According to DFT (r2SCAN), LiAg3TiSeS3 (R3m) (remark: doubtful: the cell and its end members may not have kept one structure) has an energy of mixing from LiAg3TiSe4 and LiAg3TiS4 in the P-43m structure of -0.466 meV/atom.